HSE06 predicts that a manganese substitutional on silicon (Mn_Si) in β-silicon nitride (No. 176) (minimum-energy configuration at every charge state) (remark: not checked against measurements) has a relaxation volume in charge state -1 with the Fermi level at the valence band maximum of 7.6 Å3 and a relaxation volume ΔV_rel of the -1 charge state, Fermi energy at the conduction band edge of 5.4 Å3. LAK on r²SCAN geometries predicts that an H atom (of a hydroxyl; nearest O at 0.975 and 2.13 Å; its O has Zn at 2.07 Å (which has 4 O), In at 2.22 Å (6 O), In at 2.29 Å (6 O)) at interstitial H (charge -1; as a hydroxyl; nearest metals Zn at 2.3 Å, Zn at 2.5 Å, In at 2.6 Å, In at 2.6 Å and Ga at 3.0 Å) in a-InGaZnO₄ (cooling rate 3 K/ps) (remark: such values missed their lab check, which had only other elements; a learned potential made the glass; it may ionize in a larger cell; metals trap two of the electrons, and in HSE06 such forms are almost never as stable as charge +1) has a ²H C_Q of 0.274 MHz and a quadrupolar asymmetry parameter ηQ of 0.01. LC-ωPBE-D3(BJ)/SMD//B3LYP-D4 predicts that the aqueous-phase reaction of OH⁻ with SiF₃-Si(SiH₃)₃ (Si cluster model) that breaks the Si-Si bond (associative pathway, 3 additional explicit waters, etchant concentration 1 mol/L) (remark: this method missed its lab check) has a relative Gibbs energy of the post-reaction complex (25 °C, separated reactants as zero) of -156.0 kJ mol⁻¹. r²SCAN+rVV10 predicts that the reaction Al (adatom) + Si (top layer) → Al (top layer) + Si (adatom) (incorporation of an adatom) on clean Si(001)-2×1, strained by −3.0% in its plane (2.22 nm² cell) (remark: includes a rearrangement of the surface) has a ⟨r⟩ of the Al–host bonds with Al in the adatom position of 2.49 Å. ωB97M-V//ωB97X-D3(BJ) gives gaseous GeMe(OH) (name: hydroxo(methyl)germanium) a spin multiplicity of the lowest electronic state of 1. HSE06 gives a nitrogen substitutional on oxygen (N_O) in tetragonal zirconia (remark: an unsure finite-size correction; the host's gap may be too narrow; not checked against measurements) a (5+/4+) charge transition level above the VBM of 1.40 eV and a (5+/4+) charge transition level below the CBM of 4.34 eV. PBEsol + Landauer transport gives the hcp Ru(0001) / Ir2Si-terminated MnP-type IrSi(101) junction (stack given from the bottom up, 12/3 in-plane cell matching, maximum strain 2.1%, parallel close-packed rows) (remark: the same calculation in r2SCAN missed its lab check on sharp joins of pure metals; an idealized interface; may not be converged) a Sharvin-corrected specific resistance of 5.14 fΩ m², a mean electron reflectivity seen from the lower Ru of 92.1 %, an average reflection probability of electrons arriving from the overlying IrSi of 41.6 % and an area-normalised Landauer conductance, G/A of 0.1299 ×10¹⁵ S/m². HSE06 ΔSCF on r²SCAN+rVV10 geometries predicts that a C atom (bonded to 2 H, O and C) of intact adsorbed EtOH on dehydrated amorphous SiO₂ with strained, exposed Si sites and 1.4 free OH/nm² (adsorption density 0.69 nm⁻²) (remark: its lab check passed, but had no case like this; one small patch, and a learned potential made the glass; the surface is metastable, as it has a lower form) has a C 1s core-level binding energy (CLBE, from the surface's pre-adsorption vacuum level, aligned to one measured peak) of 293.69 eV.